First-principles data

Formula	Symmetry	Functional	Result
γ-TiCu	P4/nmm	LDA	N(E) within ~0.2 eV of E_F 0.586 states/eV per atom; ⟨v_F⟩ 4.058 10⁵ m/s
ScPtCdAl	No. 216	PBEsol	N(E) within ~0.2 eV of E_F 0.457 states/eV per atom; ⟨v_F⟩ 4.999 10⁵ m/s
AuVC₂O₆	No. 148	PBE	N(E) within ~0.2 eV of E_F 0.520 states/eV per atom; spin polarization around the Fermi energy 100 %; largest on-site spin moment 1.520 μB
B2 ScAg	-	LDA	N(E) within ~0.2 eV of E_F 0.877 states/eV per atom; ⟨v_F⟩ 4.236 10⁵ m/s